Simulation summary

Ni2 Sb1 Te2 (P63/mmc) / r²SCAN / phonon-limited resistivity at 300 K 31 μΩ cm